Computed values

CaMg₃C₆ (space group Pm, #6) was studied in PBEsol+D3(BJ) (remark: doubtful: it includes the strain energy of another functional's geometry), where its energy of mixing from Mg2C3 and Ca2C3 in the Pnnm structure equals 18.98 meV/atom. Within r2SCAN meta-GGA, CaMgC₃ (space group Pmn2₁, #31) (remark: doubtful: the cell and its end members may not have kept one structure) is found to have an energy of mixing from Mg2C3 and Ca2C3 in the Pnnm structure of 27 meV/atom. Within r2SCAN meta-GGA, Ca₃MgC₆ (space group Pm, #6) (remark: doubtful: the cell and its end members may not have kept one structure) is found to have an energy of mixing from Mg2C3 and Ca2C3 in the Pnnm structure of 16.79 meV/atom.